Simulation summary

LDA gives NbLi3Te2S2 (Cmm2) (remark: doubtful: it includes the strain energy of another functional's geometry) a Li3NbS4–Li3NbTe4 mixing energy (P-43m endmembers as reference) of -12.07 meV atom⁻¹.